DFT results

With HSE06 on r2SCAN geometries, we obtain for an O atom (bonded to 1 In, 1 Ga and 2 Zn; 3.15 Å from the defect) at an O vacancy holding one H (charge -1; as H on metal; the missing O was bonded to 2 In and 1 Ga; nearest metals In at 1.9 Å, Ga at 1.9 Å, In at 2.1 Å, Zn at 3.9 Å and Zn at 3.9 Å) in underdense amorphous InGaZnO$_{4}$ of density 5.53 g/cm³ (remark: such values missed their lab check; a learned potential made the glass; metals trap two of the electrons, and in HSE06 such forms are almost never as stable as charge +1) a quadrupole coupling C_Q of ¹⁷O of -3.06 MHz. With HSE06 on r2SCAN geometries, we obtain for an O atom (bonded to 2 In and 1 Ga; 2.06 Å from the defect) at an O vacancy (charge +2; the missing O was bonded to 1 Ga and 3 Zn; nearest metals Ga at 1.8 Å, Zn at 2.0 Å, Zn at 2.2 Å, Zn at 2.7 Å and In at 3.6 Å) in amorphous phase of In-Ga-Zn-O with 2:1:2 cation stoichiometry (remark: such values missed their lab check; a learned potential made the glass) a quadrupole coupling C_Q of ¹⁷O of 4.97 MHz. With LAK on r2SCAN geometries, we obtain for an O atom (bonded to 3 In and 1 Zn; 3.20 Å from the defect) at an O vacancy holding two H (charge +2; as one H on metal and a hydroxyl; the missing O was bonded to 2 In and 1 Zn; nearest metals In at 2.0 Å, In at 2.1 Å, Zn at 2.3 Å, In at 3.2 Å and Zn at 3.3 Å) in amorphous phase of In-Ga-Zn-O with 5:1:3 cation stoichiometry (remark: such values missed their lab check; a learned potential made the glass) a quadrupole coupling C_Q of ¹⁷O of 3.09 MHz. Calculations on an O atom (bonded to 2 In and 1 Ga at 1.80 to 2.19 Å) in amorphous phase of In-Ga-Zn-O with 2:1:1 cation stoichiometry (defect-free, quenched sample 1) with LAK on r2SCAN geometries (remark: such values missed their lab check; a learned potential made the glass) yield a quadrupole coupling C_Q of ¹⁷O of 5.07 MHz. With LAK on r2SCAN geometries, we obtain for an O atom (bonded to 1 In and 2 Ga; 3.70 Å from the defect) at an O vacancy holding one H (charge +1; as H on metal; the missing O was bonded to 3 Ga; nearest metals Ga at 1.7 Å, Ga at 2.7 Å, Zn at 3.2 Å, Ga at 3.3 Å and Zn at 3.5 Å) in amorphous phase of In-Ga-Zn-O with 1:2:1 cation stoichiometry (remark: such values missed their lab check; a learned potential made the glass) a quadrupole coupling C_Q of ¹⁷O of 5.44 MHz. With HSE06 on r2SCAN geometries, we obtain for an O atom (bonded to 2 Ga and 1 Zn at 1.81 to 2.05 Å) in amorphous In-Ga-Zn oxide (In:Ga:Zn = 1:3:2) (defect-free, quenched sample 2) (remark: such values missed their lab check; a learned potential made the glass; the sign means little, as η is near 1) a quadrupole coupling C_Q of ¹⁷O of 4.40 MHz. Calculations on an O atom (bonded to 3 In and 1 Zn; 1.96 Å from the defect) at an O vacancy (charge +2; the missing O was bonded to 3 In and 1 Zn; nearest metals In at 2.1 Å, In at 2.2 Å, Zn at 2.4 Å, In at 2.8 Å and Zn at 3.5 Å) in amorphous phase of In-Ga-Zn-O with 1:1:2 cation stoichiometry with HSE06 on r2SCAN geometries (remark: such values missed their lab check; a learned potential made the glass; includes a lasting rearrangement of the glass) yield a quadrupole coupling C_Q of ¹⁷O of -3.82 MHz. With HSE06 on r2SCAN geometries, we obtain for an O atom (bonded to 2 In, 1 Ga and 1 Zn; 2.62 Å from the defect) at interstitial H (charge -1; as H on metal; nearest metals Zn at 1.8 Å, In at 1.8 Å, Ga at 2.5 Å, Ga at 3.1 Å and In at 3.2 Å) in amorphous phase of In-Ga-Zn-O with 2:2:1 cation stoichiometry (remark: such values missed their lab check; a learned potential made the glass; usually not the lowest form at this charge; the sign means little, as η is near 1) a quadrupole coupling C_Q of ¹⁷O of 2.79 MHz.